| formula | space group | theory | thermal expansion along c at 300 K by a learned potential [10⁻⁶/K] |
|---|---|---|---|
| cubic Ru₁₅IrSi₁₆ | Fm3̄m, no. 225 | a learned potential, quasi-harmonic to first order, on a structure that the potential relaxed and DFT didn't | 8.0 |
| Sc3O | P-3m1 | a learned potential, quasi-harmonic to first order, on a structure that the potential relaxed and DFT didn't | 16.0 |